Computed values

Within r2SCAN, Ca12V7WO32 in P1 is found to have a volume of 12.8 Å³/atom.
Within r2SCAN, tetragonal ZrTiMo in I4mm is found to have a volume of 18.5 Å³/atom.